* monoclinic CsC7Bi3 [Pc, #7]: r2SCAN+rVV10 bulk elastic modulus 53 GPa
* MgHgZn2Te4 [I-42m]: r2SCAN+rVV10 V/N 30.9 Å3/atom
* monoclinic FePtP6 [C2/m, #12], He_i: DFT (r2SCAN) ΔM_tot of the cell on adding one He atom 0.00 Bohr magnetons
* monoclinic Al14P8Te9 [P2_1, #4], (1 0 -1)-oriented surface: DFT (r2SCAN) surface energy σ 0.33 J m⁻²
* GdAg15Al7[BO3(OH)](BO4)7 [P1]: HSEsol calculated band-gap energy 2.36 eV
* ScRhO3 [Ibca]: G0W0 with spin-orbit coupling calculated band-gap energy 1.86 eV
* monoclinic Al4Sb2Te2Se [Cc, #9]: r2SCAN+rVV10 density 4.27 g/cc, E_hull (compound itself excluded from the hull) 31 meV atom⁻¹, cohesive energy Ec 3.59 eV/atom
* tetragonal BiCu2O4 [I4_1/a, #88], (1 0 0)-oriented surface: DFT (PBEsol) surface energy σ 0.97 J m⁻²